Compound & Symmetry & System & Functional & Remark & Result \\
\hline
tetragonal Ag$_4$LaMg$_5$ & P4/mmm & neutral native Ag interstitial ($\mathrm{Ag_{i}}$), cell size N$_{atoms}$ = 40 & rev-vdW-DF2 & - & density of electronic states g(E) within roughly 0.4 eV on either side of the Fermi level 0.393 states/eV per atom \\
tetragonal La$_2$SrS$_2$F$_4$ & I4/mmm & Te at the S position (TeS), sublattice concentration 1/8 & vdW-DF3-opt2 & doubtful: it includes the strain energy of another functional's geometry & ΔE$_{sub}$ 2.18 eV \\
tetragonal YSr$_4$Se$_5$ & I4/m & neutral Sr vacancy defect (VSr), cell size N$_{atoms}$ = 30 & hybrid DFT (HSE06) & - & density of electronic states g(E) within roughly 0.4 eV on either side of the Fermi level 0.164 states/eV per atom \\
monoclinic SnRuCe & C2/m & - & DFT (r2SCAN) & - & density of electronic states g(E) within roughly 0.2 eV on either side of the Fermi level 0.911 states/eV per atom \\
triclinic GaZn$_3$Sr$_3$(001) & P$\bar{1}$ & 14.6 Å thin film & rev-vdW-DF2 & - & density of electronic states g(E) within roughly 0.2 eV on either side of the Fermi level 0.711 states/eV per atom \\
trigonal Rh$_3$Mn$_2$Sb & P$\bar{3}$m1 & vanadium at the Mn position, sublattice concentration 1/12 & PBEsol+DMFT & - & largest long-lived d-shell local moment in the paramagnetic state 3.963 Bohr magnetons; largest instantaneous d-electron local moment 4.059 Bohr magnetons \\
Ga5AlP5As & P3m1 & - & DFT (r2SCAN) & - & a-axis lattice constant 3.870 Å; lattice constant c 19.15 Å \\
Sc4ZrRh5 & P4/mmm & (110) surface, 6.8 Å film & hybrid DFT (HSE06) & - & density of electronic states g(E) within roughly 0.2 eV on either side of the Fermi level 0.398 states/eV per atom \\
tetragonal Ga$_2$Au$_2$Ba & I4/mmm & neutral Ga vacancy defect (VGa), relative to the pure elements, supercell of 25 atoms & DFT (r2SCAN) & - & defect formation enthalpy ΔH$_f$ 0.85 eV \\
orthorhombic BaP$_2$O$_4$H$_4$ & Ccce & N at the O position (NO), sublattice concentration 1/16 & r2SCAN+D4 & - & net spin magnetization integrated over the cell 1 Bohr magnetons; largest atomic spin magnetic moment 0.552 Bohr magnetons \\
tetragonal AuPtTi(101) & P4/nmm & 9.3 Å thin film & r2SCAN+rVV10 & - & electron work function 5.01 eV \\
Be2Ru & P63/mmc & neutral Ru-on-Be antisite (site 1 of 2), 36-atom cell & M11-L & - & density of electronic states g(E) within roughly 0.4 eV on either side of the Fermi level 0.663 states/eV per atom \\
orthorhombic Co$_6$MoNb & Pmm2 & - & DFT (r2SCAN) & - & density of electronic states g(E) within roughly 0.4 eV on either side of the Fermi level 0.855 states/eV per atom; degree of spin polarisation around E$_F$ -40.97 %; largest atomic spin magnetic moment 1.392 Bohr magnetons \\
monoclinic SnFe$_6$ & C2/m & - & DFT (r2SCAN) & - & a-axis lattice constant 7.228 Å; b-axis lattice constant 4.177 Å; lattice constant c 6.469 Å; mass per unit volume 8.318 g cm⁻³; mean distance to the closest neighbouring atom 2.427 Å; mean bond length at the Sn site for 14-fold coordination 2.771 Å \\
orthorhombic Ti$_2$N$_2$O(010) & Cmc2$_1$ & 6.0 Å thin film & DFT (r2SCAN) & - & surface formation energy 1.48 J m⁻² \\
tetragonal Sc$_5$Sb$_4$Se & I4/m & - & hybrid DFT (HSE06) & - & calculated electronic band gap 0.00 eV \\
tetragonal FeNaP(101) & P4/nmm & 9.8 Å thin film & DFT (r2SCAN) & doubtful & calculated electronic band gap 0.00 eV \\
tetragonal Ru$_2$SrSiP(100) & I4mm & 8.2 Å thin film & optB86b-vdW & - & density of electronic states g(E) within roughly 0.2 eV on either side of the Fermi level 0.612 states/eV per atom \\
KCO2H & Cmcm & (100) surface, 11.7 Å film & HLE17 & - & electron affinity 3.51 eV \\
tetragonal PuTe$_2$ (plutonium ditelluride) & P4/nmm & neutral Pu vacancy defect (VPu), Te-rich environment, 24 atoms per supercell & hybrid DFT (HSE06) & doubtful: it includes the strain energy of another functional's geometry & defect formation enthalpy ΔH$_f$ 0.16 eV \\
SnTi3O7 & P21/m & Pb substituting for Sn, 1 in 4 & hybrid DFT (HSE06) & - & a-axis lattice constant 6.561 Å; b-axis lattice constant 3.775 Å; lattice constant c 10.74 Å; avg. dopant–NN distance (5 neighbors) 2.511 Å; atomic volume change ΔΩ/Ω$_0$ 0.347 % \\
rhombohedral NbTa$_3$Zn$_2$N$_8$ & R$\bar{3}$m & - & DFT (r2SCAN) & - & hole effective mass (harmonic mean over directions) 0.311 m0 \\
γ-molybdenum monocarbide & P$\bar{6}$m2 & Zn at the Mo position (ZnMo), sublattice concentration 1/18 & DFT (r2SCAN) & - & density of electronic states g(E) within roughly 0.4 eV on either side of the Fermi level 0.271 states/eV per atom \\
CsNiAs & P-1 & - & DFT (r2SCAN) & - & V/N 30.3 Å³ per atom \\